First-principles data

We ran r2SCAN+rVV10 on an m-ZrO2 (010) slab in vacuum (P21/c, 8 cation layers) (bare) (remark: not checked against measurements) and found that its surface energy (mean of both faces) is 1.62 J/m², its energy relative to the bulk monoclinic (P21/c) phase is 339.2 meV per cation and its magnitude of the difference between its faces' vacuum levels is 0.00 eV.
We ran LDA on r2SCAN+rVV10 geometries on a slab model of the orthorhombic Pca21 HfO2 (111) surface (free-standing, 5 cation layers) (polar axis c, at -1.5% biaxial strain, with 1 × (OH⁻ added on the positive face and H⁺ added on the negative face) per 44 Å² cell) (remark: not checked against measurements) and found that its surface energy (mean of both faces, relative to the equally strained crystal and free H2O at 0 K) is 1.08 J/m², its energy relative to the bulk monoclinic (P21/c) phase without strain and free H2O at 0 K is 341.9 meV per cation, its energy of the equally strained crystal that it was cut from relative to the bulk monoclinic (P21/c) phase without strain is 48.7 meV per cation and its energy change from the bare film (per pair of charges put on the faces, taking up H2O, negative if favorable) is -2.996 eV.
We ran HSE06 on r2SCAN+rVV10 geometries on an m-Hf0.5Zr0.5O2 (011) slab in vacuum (P21/c, 3 cation layers) (Hf and Zr in alternate planes, bare) (remark: not checked against measurements) and found that its surface energy (mean of both faces) is 1.61 J/m², its energy relative to the bulk monoclinic (P21/c) phase is 1261.3 meV per cation and its magnitude of the difference between its faces' vacuum levels is 0.80 eV.